Q: What does r²SCAN+rVV10 give for Na3BaSr2BiAs2 [Amm2, No. 38]?
A: The volume is 29.6 Å³ per atom.

Q: What does r²SCAN+U give for Sr5Fe4MoO15 [C2/m, No. 12]?
A: The energy above hull is 11 meV/atom and the density is 5.56 g/cm³.

Q: What does r2SCAN meta-GGA give for PdCu [R-3m, No. 166]?
A: The mean interband ε2 from 800 to 2500 nm is 29.

Task: estimate the HSE06 hybrid DFT result for Tl2ZnNiF6 [P4/mmm, No. 123].
Answer: sizes of the largest moments within atomic spheres (Ni) 1.77 μB

Task: estimate the r²SCAN+rVV10 result for Sn4S5 [I4/m, No. 87].
Answer: plasma frequency 3.45 eV, rms Fermi velocity 5.43 ×10⁵ m/s, resistivity times mean free path 23.5 ×10⁻¹⁶ Ω m², lowest plasma frequency 3.16 eV, highest plasma frequency 3.97 eV and resistivity times mean free path along best axis 18.4 ×10⁻¹⁶ Ω m²

Task: estimate the r2SCAN meta-GGA result for Ta14W [P42/mnm, No. 136].
Answer: volume 18.3 Å³ per atom

Q: What does r²SCAN+rVV10 give for Y6AsTe3Se2 [C2/m, No. 12]?
A: The plasma frequency is 3.12 eV, the rms Fermi velocity is 5.19 ×10⁵ m/s, the resistivity times mean free path is 28.1 ×10⁻¹⁶ Ω m², the lowest plasma frequency is 2.20 eV, the highest plasma frequency is 3.53 eV and the resistivity times mean free path along best axis is 22.5 ×10⁻¹⁶ Ω m².

Task: estimate the r2SCAN meta-GGA result for NaTbS2 [R-3m, No. 166].
Answer: field gradient Vzz (Na) -0.124 ×10²¹ V/m², field gradient's asymmetry (Na) 0.00, quadrupole coupling size (Na) 0.311 MHz, highest NQR line (Na) 0.155 MHz, field gradient Vzz (S) -0.023 ×10²¹ V/m² and field gradient's asymmetry (S) 0.00

Q: What does r²SCAN+U+rVV10 give for FrTiCl3 [C2/m, No. 12]?
A: The bulk modulus is 20 GPa.

Task: estimate the r2SCAN meta-GGA result for RhPdAuSn [Pmmm, No. 47].
Answer: electrons per atom (filled shells, Sn 5s) 1.4, band centre from the Fermi level (filled shells, Sn 5s) -7.84 eV, electrons per atom (filled shells, Sn 5p) 2.5 and band centre from the Fermi level (filled shells, Sn 5p) -4.48 eV

Q: What does r2SCAN meta-GGA give for Mg2AgGa [P4/mmm, No. 123]?
A: The field gradient Vzz (Ga) is 0.87 ×10²¹ V/m², the field gradient's asymmetry (Ga) is 0.00, the quadrupole coupling size (Ga) is 3.58 MHz and the highest NQR line (Ga) is 1.79 MHz.

Q: What does r2SCAN meta-GGA give for LaZrIr2Al [I-4m2, No. 119]?
A: The volume is 20.8 Å³ per atom.

Task: estimate the r²SCAN+SOC result for Zr2NiPtSn2 [Pm, No. 6].
Answer: valence spin splitting 0.00 meV, conduction spin splitting 10 meV and conduction spin splitting coefficient α 0.17 eV Å

Q: What does r2SCAN meta-GGA give for Ir2PdSn4 [R-3m]?
A: The unscreened plasma energy of free electrons is 5.52 eV, the least unscreened plasma energy over polarisations is 3.28 eV, the lowest plasmon is 15.83 eV, the plasmonic quality −ε1/ε2 at 633 nm is 0.13, the sunlight absorbed by an opaque piece is 41 % and the daylight through a 10 nm film is 31 %.

Q: What does r²SCAN+U give for Mn3(SeO3)3·H2O [P-1, No. 2]?
A: The net moment is 0.00 μB per atom.

Q: What does r2SCAN meta-GGA give for TiN?
A: The electrons per atom (filled shells, Ti 3d) is 2.5, the band centre from the Fermi level (filled shells, Ti 3d) is -4.10 eV, the electrons per atom (filled shells, N 2p) is 4.2 and the band centre from the Fermi level (filled shells, N 2p) is -5.57 eV.